At the r²SCAN shifted to the HSE06 gap level, the lanthanum copper oxide LaCuO3 (R-3c, rhombohedral) shows a calculated onset energy in excess of the band gap E_g of 0.61 eV, an optical absorption edge at 10 μm⁻¹ (direct transitions only) of 2.40 eV, an α_dir(589 nm) of 0.00 per μm and a limiting efficiency of a 0.5-micrometre-thick solar cell based on the direct absorption spectrum of 10.6 %. At the r²SCAN+rVV10 shifted to the HSE06 gap level, BaMnBiF (P4/nmm) shows a calculated onset energy in excess of the band gap E_g of 0.02 eV, an optical absorption edge at 10 μm⁻¹ (direct transitions only) of 2.41 eV, an α_dir(589 nm) of 3.0 per μm and a limiting efficiency of a 0.5-micrometre-thick solar cell based on the direct absorption spectrum of 31.6 %. According to r²SCAN+U+rVV10 shifted to the HSE06 gap, the copper nickel bromide Cu3NiBr8 (C2/m, monoclinic) has a calculated onset energy in excess of the band gap E_g of 0.04 eV, an optical absorption edge at 10 μm⁻¹ (direct transitions only) of 2.21 eV, an α_dir(589 nm) of 5.6 per μm and a limiting efficiency of a 0.5-micrometre-thick solar cell based on the direct absorption spectrum of 25.6 %. At the r²SCAN shifted to the HSE06 gap with spin–orbit coupling level, Ba4BiSbO (Cmcm, orthorhombic) shows a calculated onset energy in excess of the band gap E_g of 0.13 eV, an optical absorption edge at 10 μm⁻¹ (direct transitions only) of 1.80 eV, an α_dir(589 nm) of 18 per μm and a limiting efficiency of a 0.5-micrometre-thick solar cell based on the direct absorption spectrum of 21.7 %. At the r²SCAN+rVV10 shifted to the HSE06 gap level, the rubidium potassium ruthenium bromide RbKRuBr6 (C2, monoclinic) shows a calculated onset energy in excess of the band gap E_g of 0.03 eV, an optical absorption edge at 10 μm⁻¹ (direct transitions only) of 2.40 eV, an α_dir(589 nm) of 0.00 per μm and a limiting efficiency of a 0.5-micrometre-thick solar cell based on the direct absorption spectrum of 14.6 %. According to r²SCAN+rVV10 shifted to the HSE06 gap, the sodium thallium neptunium sulfide NaTl3Np2S6 (C2/m, monoclinic) has a calculated onset energy in excess of the band gap E_g of 0.40 eV, an optical absorption edge at 10 μm⁻¹ (direct transitions only) of 2.73 eV, an α_dir(589 nm) of 3.4 per μm and a limiting efficiency of a 0.5-micrometre-thick solar cell based on the direct absorption spectrum of 20.9 %. At the r²SCAN+rVV10 shifted to the HSE06 gap level, the thallium scandium uranium selenide Tl2Sc2USe6 (C2/m, monoclinic) shows a calculated onset energy in excess of the band gap E_g of 0.58 eV, an optical absorption edge at 10 μm⁻¹ (direct transitions only) of 3.40 eV, an α_dir(589 nm) of 0.00 per μm and a limiting efficiency of a 0.5-micrometre-thick solar cell based on the direct absorption spectrum of 10.3 %. At the r²SCAN shifted to the HSE06 gap level, the barium platinum sulfide BaPt2S3 (P41212, tetragonal) shows a calculated onset energy in excess of the band gap E_g of 0.18 eV, an optical absorption edge at 10 μm⁻¹ (direct transitions only) of 2.87 eV, an α_dir(589 nm) of 0.00 per μm and a limiting efficiency of a 0.5-micrometre-thick solar cell based on the direct absorption spectrum of 12.1 %. According to r²SCAN+rVV10 shifted to the HSE06 gap, Nb4H3S8 (P-6m2) has a calculated onset energy in excess of the band gap E_g of 0.08 eV, an optical absorption edge at 10 μm⁻¹ (direct transitions only) of 0.87 eV, an α_dir(589 nm) of 3.6 per μm and a limiting efficiency of a 0.5-micrometre-thick solar cell based on the direct absorption spectrum of 19.6 %. At the r²SCAN shifted to the HSE06 gap level, CsNpBS4 (P21/m, monoclinic) shows a calculated onset energy in excess of the band gap E_g of 0.00 eV, an optical absorption edge at 10 μm⁻¹ (direct transitions only) of 1.70 eV, an α_dir(589 nm) of 7.2 per μm and a limiting efficiency of a 0.5-micrometre-thick solar cell based on the direct absorption spectrum of 30.1 %. According to r²SCAN+rVV10 shifted to the HSE06 gap, Pb2SeI2 (R-3m, rhombohedral) has a calculated onset energy in excess of the band gap E_g of 0.48 eV, an optical absorption edge at 10 μm⁻¹ (direct transitions only) of 2.75 eV, an α_dir(589 nm) of 0.44 per μm and a limiting efficiency of a 0.5-micrometre-thick solar cell based on the direct absorption spectrum of 15.3 %. According to r²SCAN shifted to the HSE06 gap, Cu2ZnSiSe4 (I-4) has a calculated onset energy in excess of the band gap E_g of 0.08 eV, an optical absorption edge at 10 μm⁻¹ (direct transitions only) of 2.86 eV, an α_dir(589 nm) of 2.4 per μm and a limiting efficiency of a 0.5-micrometre-thick solar cell based on the direct absorption spectrum of 21.7 %.